1. Tl2SiS3 (C2/m): r2SCAN+rVV10 electron mass (at 4° from c) 0.48 m_e, electron mass (at 4° from the normal to the bc plane) 0.53 m_e, electron mass (along b) 0.69 m_e
2. triclinic C₁₆H₃₀Cl₄N₄O₂U (P-1, triclinic): HSE computed least direct gap 3.94 eV, computed band gap with spin-orbit coupling 3.67 eV, computed least direct gap with spin-orbit coupling 3.67 eV
3. monoclinic Cs₆Cl₅F (C2/m, monoclinic): HSE computed least direct gap 6.26 eV, computed band gap with spin-orbit coupling 6.23 eV
4. trigonal FeHoTeO₆ (P-31c, trigonal): r2SCAN+U electron effective mass 22.00 electron masses
5. cubic Mn₂₂CrC₆ (Fm-3m, cubic): r²SCAN computed band gap 0.00 eV
6. orthorhombic Rh₃Ge₂ (Cmcm, orthorhombic): r²SCAN colour CIELAB (L*) 77, colour CIELAB (a*) -1, colour CIELAB (b*) 3, colour CIELAB (C*) 3
7. orthorhombic SnHgAg₂Se₂S₂ (Fmm2, orthorhombic): r2SCAN+rVV10 sunlight absorbed by an opaque piece 73 %, daylight through a 10 nm film 60 %, width of hyperbolic range 0.00 eV, mean interband ε2 from 800 to 2500 nm 2.9
8. rhombohedral Ag₂CaSrCl₆ (R3, rhombohedral): r2SCAN+rVV10 nearest neighbours (Ag–Cl) 2.67 Å, nearest neighbours (Ca–Cl) 2.72 Å, nearest neighbours (Sr–Cl) 2.85 Å
9. orthorhombic IrBaP (Cmce, orthorhombic): r²SCAN absorption of a small sphere in water (400 to 700 nm) 13 μm²/μm³, absorption of a small sphere in water (700 to 1350 nm) 4.0 μm²/μm³
10. orthorhombic Co₂BaO₄ (Pmmn, orthorhombic): r2SCAN+U hole mass (along a) 2.8 m_e, hole mass (along c) 3.5 m_e, hole mass (along b) 3.8 m_e
11. monoclinic SnThK₂Te₄ (P2/m, monoclinic): r2SCAN+rVV10 electron density of states mass 1.3 m_e, effective density of conduction states at 300 K 3.9e+19 per cm³, distance to the next conduction band 0.64 eV, hole mass 0.79 m_e, hole density of states mass 1.3 m_e, effective density of valence states at 300 K 3.6e+19 per cm³
12. monoclinic Hg₂BF₄ (Cm, monoclinic): r2SCAN+rVV10 states at Fermi level with spin-orbit coupling 0.06 per eV per atom
13. K2AgBr3 (Pnma): r2SCAN+rVV10 electrons per atom (filled shells, K 3p) 6.0, band centre from the valence band top (filled shells, K 3p) -12.42 eV, electrons per atom (filled shells, Ag 4d) 9.9, band centre from the valence band top (filled shells, Ag 4d) -2.02 eV, electrons per atom (filled shells, Br 4p) 5.7, band centre from the valence band top (filled shells, Br 4p) -1.68 eV
14. monoclinic Ac₂YK₃S₆ (C2/m, monoclinic): r2SCAN+rVV10 hole mass (along b) 1.6 m_e, hole mass (along a) 1.6 m_e, hole mass (normal to the ab plane) 4.2 m_e
15. MgAg6Ge (P4/mmm): r²SCAN nearest neighbours (Ag–Ag) 2.88 Å, nearest neighbours (Ag–Ge) 2.89 Å, nearest neighbours (Mg–Ag) 2.89 Å
16. LiTlTeS3 (Cmcm): r²SCAN field gradient Vzz (Li) -0.06 ×10²¹ V/m², field gradient's asymmetry (Li) 0.74, quadrupole coupling size (Li) 0.062 MHz, highest NQR line (Li) 0.034 MHz, field gradient Vzz (Tl) 6.56 ×10²¹ V/m², field gradient's asymmetry (Tl) 0.75